Simulation summary

amorphous InGaZnO4 of low density (4.75 g/cm³), Zn atom (bonded to 4 O at 1.91 to 2.09 Å), defect-free, quenched sample 7 / r²SCAN with semicore states (remark: such values missed their lab check; a learned potential made the glass; the sign means little, as η is near 1) / C_Q(⁶⁷Zn) 24.9 MHz
a-SiO2 with 4.1 surface OH sites per nm², band of the bend of OH bonded to Si (mixed with the motion of the slab's own bonds; antisymmetric Si-O stretch of OH bonded to Si; the 2nd highest in wavenumber of 4 such; 2 modes per cell), 1.5 nm² surface cell / r²SCAN+rVV10 (remark: one small patch, and a learned potential made the glass) / relative contribution of the named vibration to the band 35 %
monoclinic hafnium oxide (space group P2_1/c, no. 14), W(Hf), charge +2, atom: O with 1 W at 1.87 Å and 2 Hf at 2.20 to 2.26 Å, 1.9 Å from the defect / r²SCAN / net Bader charge on O in the ground state -1.15 e / O Bader charge variation ΔQ with respect to the perfect lattice 0.14 e
the reaction cyclo[CCHCHCHCH]* + O* → cyclo[CCCHCHCH]* + OH* on Mo(111) / optB88-vdW//rev-vdW-DF2 (remark: the same calculation in rev-vdW-DF2 missed its lab check) / activation energy relative to the separately adsorbed reactants 1.12 eV
Si(100)-p(2×2) (clean, buckled dimers), C atom (bonded to 2 H, C and Ga; C-C 1.53 Å, C-Ga 2.00 Å; one of 2 alike) of intact adsorbed GaEt3, at a coverage of 0.85/nm² / r²SCAN ΔSCF on r²SCAN+rVV10 geometries (remark: not checked against measurements; at best metastable, as a reacted form is lower) / core-level C 1s binding-energy shift (relative to C bonded to 2 H, C and Ga in gaseous GaEt3) -1.42 eV / initial-state part of the C 1s shift (relative to C bonded to 2 H, C and Ga in gaseous GaEt3) 0.20 eV / final-state (screening) part of the C 1s shift (relative to C bonded to 2 H, C and Ga in gaseous GaEt3) -1.62 eV
surface reaction H2(ads) + Cl(ads) → HCl(ads) + H(ads) on Ru(0001) bearing 6.9 preadsorbed Cl per nm², supercell area of 1.02 nm² / harmonic transition-state theory on optB88-vdW//rev-vdW-DF2 (remark: the same calculation in rev-vdW-DF2 missed its lab check on clean surfaces' barriers) / base-10 logarithm of the per-site forward rate constant in s⁻¹ at 200 °C and unit coverages -1.8 / base-10 logarithm of the per-site forward rate constant in s⁻¹ at 300 °C and unit coverages 0.1 / base-10 logarithm of the per-site forward rate constant in s⁻¹ at 400 °C and unit coverages 1.4
TiN(111) capped by 1 ML O in the next-layer N positions, with one in three O bearing H, ethanol adsorbed, 0.93 nm² slab cell, gas phase at 10 Pa / transition-state theory on rev-vdW-DF2//r²SCAN+rVV10 (remark: not checked against measurements) / log10(θ) at adsorption-desorption equilibrium for the intact molecule, 250 °C, reactions ignored -5.9